rev-vdW-DF2 run on NiCp2 adsorbed on Ru(0001), with a quarter layer of O in hcp hollows (2×2), coverage 0.99 per nm², intact (remark: not checked against measurements; partly dissociated, with a bond stretched by over 18%) finished: adsorption energy, defined as E(adsorbate/surface) − E(surface) − E(free adsorbate) = -1.89 eV
r²SCAN+rVV10//rev-vdW-DF2 run on MoO2Cl2 on B-precovered Mo(321) (16.2 B/nm²), 1.11 nm² cell (remark: the same calculation in rev-vdW-DF2 missed its lab check on clean surfaces; it may split as it lands; the search may have missed a lower arrangement of the layer) finished: energy of adsorption (negative = exothermic) = -3.60 eV
RPBE//rev-vdW-DF2 run on H2 on H-precovered Ir(211) (9.1 H/nm²), 1.09 nm² cell (remark: the same calculation in rev-vdW-DF2 missed its lab check on clean surfaces) finished: energy of adsorption (negative = exothermic) = 0.03 eV
optB88-vdW//rev-vdW-DF2 run on Cu(Me-amd) adsorbed on Al-terminated θ-CuAl2(001) precovered with 16.4 H per nm², 1.46 nm² cell, Me-amd: N,N'-dimethylacetamidinate (remark: the same calculation in rev-vdW-DF2 missed its lab check on clean surfaces; the surface itself rearranges; the layer rearranges into a higher form than its reference, and a lower one may exist; an adsorbed state may be short-lived; it may split as it lands; the search may have missed a lower arrangement of the layer; may include a further rebuilding of the surface) finished: energy of adsorption (negative = exothermic) = -4.41 eV, shift in adsorption energy vs. the clean surface (positive if weaker) = 0.07 eV
optB88-vdW//rev-vdW-DF2 run on CH3* on hfac-precovered Rh(111) (1.3 hfac/nm²), 1.57 nm² cell, hfac: hexafluoroacetylacetonate (remark: the same calculation in rev-vdW-DF2 missed its lab check on clean surfaces) finished: energy of adsorption (negative = exothermic) = -2.13 eV
r²SCAN+rVV10 run on ZrCp(NMe2)3 adsorbed on GaN(0001), with OH on three in four of the top Ga atoms and H2O on the rest, coverage 0.95 per nm², intact (remark: not checked against measurements; the slab has an unscreened polarization field; the surface is metastable, as it has a lower form) finished: adsorption energy, defined as E(adsorbate/surface) − E(surface) − E(free adsorbate) = -0.87 eV
optB88-vdW//rev-vdW-DF2 run on SiH3Cl adsorbed on Ru/Si-terminated CsCl-type RuSi(110) precovered with 6.2 CO per nm², 0.97 nm² cell (remark: the same calculation in rev-vdW-DF2 missed its lab check on clean surfaces; it may split as it lands) finished: energy of adsorption (negative = exothermic) = -0.90 eV
r²SCAN+rVV10//rev-vdW-DF2 run on MoO2Br on Si-terminated Mo3Si(110) with 17.7 preadsorbed Si atoms per nm², 1.35 nm² cell (remark: the same calculation in rev-vdW-DF2 missed its lab check on clean surfaces; the surface itself rearranges; the search may have missed a lower arrangement of the layer) finished: energy of adsorption (negative = exothermic) = -4.19 eV